Simulation summary

## hydroxylated (101) face of α-cristobalite SiO2 with 4.9 OH nm⁻² present as single silanols, band of the rock of CH3 bonded to Si (mixed with the antisymmetric Si-C stretch of CH3 bonded to Si; the 2nd highest in wavenumber of 3 such; 2 modes per cell) at the reacting site before the step O-SiMe3* + ZrCl4 → O-ZrCl3* + SiMe3Cl (earlier: SiMe3(NMe2) binds at O-H and loses NMe2 as HNMe2), computational cell 1.6 nm² in area
r2SCAN+rVV10 results
remark: such values missed their lab check in r2SCAN+rVV10
intensity-weighted average harmonic wavenumber: 763 cm-1
harmonic frequency ω of the deuterated analog (D for H): 622 cm-1